Compound  System  Theory  Remark  Result
amorphous oxide with a metal composition of In:Ga:Zn = 3:2:1  In atom (bonded to 5 O at 2.09 to 2.38 Å), defect-free, melt-quenched sample 4  HSE06 on r²SCAN geometries  such values missed their lab check, which had only other elements; a learned potential made the glass  quadrupole coupling C_Q of ¹¹⁵In 223 MHz
amorphous oxide with a metal composition of In:Ga:Zn = 4:1:1  In atom (bonded to 5 O; 2.66 Å from the defect) at an O vacancy (charge +2; the missing O was bonded to 4 In; nearest metals In at 2.0 Å, In at 2.6 Å, In at 2.6 Å, In at 2.7 Å and In at 3.6 Å)  r2SCAN meta-GGA  such values missed their lab check, which had only other elements; a learned potential made the glass; includes a lasting rearrangement of the glass  quadrupole coupling C_Q of ¹¹⁵In 113 MHz; field-gradient asymmetry η 0.89
amorphous In2O3  In atom (bonded to 5 O; 3.56 Å from the defect) at an O vacancy (charge +2; the missing O was bonded to 4 In; nearest metals In at 2.5 Å, In at 2.5 Å, In at 2.5 Å, In at 2.7 Å and In at 3.5 Å)  LAK on r²SCAN geometries  such values missed their lab check, which had only other elements; a learned potential made the glass  quadrupole coupling C_Q of ¹¹⁵In 242 MHz
amorphous indium zinc oxide with an atomic In:Zn ratio of 5:1  In atom (with a share of the trapped electrons; neighbours O at 2.06, 2.11, 2.20 and 2.21 Å; nearest metal Zn at 3.06 Å; 2.06 Å from the defect) at an O vacancy (charge 0; the missing O was bonded to 3 In and 1 Zn; nearest metals In at 2.1 Å, Zn at 2.1 Å, In at 2.1 Å, In at 2.4 Å and In at 3.8 Å)  LAK on r²SCAN geometries  such values missed their lab check, which had only other elements; a learned potential made the glass; it may ionize in a larger cell  quadrupole coupling C_Q of ¹¹⁵In 155 MHz; field-gradient asymmetry η 0.73
amorphous oxide with a metal composition of In:Ga:Zn = 10:1:1  In atom (neighbours O at 2.17, 2.20, 2.21, 2.29 and 2.31 Å; H at 1.81 Å; nearest metal In at 3.36 Å; 1.81 Å from the defect) at interstitial H (charge -1; as H on metal; nearest metals In at 1.8 Å, In at 2.6 Å, In at 2.9 Å, In at 3.0 Å and In at 3.1 Å)  r2SCAN meta-GGA  such values missed their lab check, which had only other elements; a learned potential made the glass; the structure isn't a minimum in HSE06; usually not the lowest form at this charge  quadrupole coupling C_Q of ¹¹⁵In -272 MHz; field-gradient asymmetry η 0.55
amorphous In-Ga oxide (In:Ga = 1:5)  In atom (bonded to 6 O; 3.68 Å from the defect) at an O vacancy holding one H (charge +1; as H on metal; the missing O was bonded to 3 Ga; nearest metals Ga at 2.0 Å, Ga at 2.1 Å, Ga at 2.2 Å, In at 3.5 Å and In at 3.7 Å)  LAK on r²SCAN geometries  such values missed their lab check, which had only other elements; a learned potential made the glass  quadrupole coupling C_Q of ¹¹⁵In -217 MHz
amorphous oxide with a metal composition of In:Ga:Zn = 5:1:3  In atom (bonded to 6 O at 2.10 to 2.48 Å), defect-free, melt-quenched sample 6  r2SCAN meta-GGA  such values missed their lab check, which had only other elements; a learned potential made the glass  quadrupole coupling C_Q of ¹¹⁵In -127 MHz; field-gradient asymmetry η 0.59
amorphous indium gallium oxide with an atomic In:Ga ratio of 3:1  In atom (bonded to 7 O; to 6 O without the defect; 3.99 Å from the defect) at interstitial H (charge -1; as H on metal; nearest metals In at 1.8 Å, In at 1.9 Å, In at 2.9 Å, In at 3.2 Å and In at 3.3 Å)  HSE06 on r²SCAN geometries  such values missed their lab check, which had only other elements; a learned potential made the glass; usually not the lowest form at this charge  quadrupole coupling C_Q of ¹¹⁵In -182 MHz
amorphous oxide with a metal composition of In:Ga:Zn = 3:1:1  In atom (bonded to 5 O; to 6 O without the defect; 2.57 Å from the defect) at an O vacancy (charge 0; the missing O was bonded to 4 In; nearest metals In at 1.8 Å, In at 2.1 Å, In at 2.4 Å, In at 2.6 Å and In at 3.8 Å)  LAK on r²SCAN geometries  such values missed their lab check, which had only other elements; a learned potential made the glass  quadrupole coupling C_Q of ¹¹⁵In -201 MHz
amorphous indium gallium oxide with an atomic In:Ga ratio of 1:2  In atom (neighbours O at 2.05, 2.11, 2.18 and 2.23 Å; H at 1.71 Å; nearest metal Ga at 3.21 Å; 1.71 Å from the defect) at an O vacancy holding one H (charge -1; as H on metal; the missing O was bonded to 2 In and 1 Ga; nearest metals In at 1.6 Å, Ga at 1.8 Å, In at 2.5 Å, Ga at 3.1 Å and Ga at 3.3 Å)  r2SCAN meta-GGA  such values missed their lab check, which had only other elements; a learned potential made the glass; metals trap two of the electrons, and in HSE06 such forms are almost never as stable as charge +1  quadrupole coupling C_Q of ¹¹⁵In -360 MHz; field-gradient asymmetry η 0.32
amorphous oxide with a metal composition of In:Ga:Zn = 5:1:6  In atom (bonded to 6 O; 2.54 Å from the defect) at interstitial H (charge -1; as a hydroxyl; nearest metals Zn at 2.4 Å, In at 2.4 Å, Zn at 2.4 Å, In at 2.5 Å and Zn at 2.9 Å)  LAK on r²SCAN geometries  such values missed their lab check, which had only other elements; a learned potential made the glass; the structure isn't a minimum in HSE06; it may ionize in a larger cell; metals trap two of the electrons, and in HSE06 such forms are almost never as stable as charge +1  quadrupole coupling C_Q of ¹¹⁵In 191 MHz
amorphous indium gallium oxide with an atomic In:Ga ratio of 2:1  In atom (bonded to 5 O and 1 H; to 6 O without the defect; 2.17 Å from the defect) at an O vacancy holding two H (charge +2; as one H on metal and a hydroxyl; the missing O was bonded to 2 In and 1 Ga; nearest metals Ga at 1.9 Å, In at 2.2 Å, In at 2.2 Å, In at 3.4 Å and In at 3.7 Å)  r2SCAN meta-GGA  such values missed their lab check, which had only other elements; a learned potential made the glass  quadrupole coupling C_Q of ¹¹⁵In -328 MHz; field-gradient asymmetry η 0.32